pyrite-type platinum dibismuthide (Pa-3), (001) slab, t_film = 13.4 Å
functional: LDA
density of states within about 0.2 eV of the Fermi level: 0.402 states/eV per atom

Y2C electride (R-3m), (11-20) surface, 7.1 Å film
functional: LDA
density of states within about 0.2 eV of the Fermi level: 0.929 states/eV per atom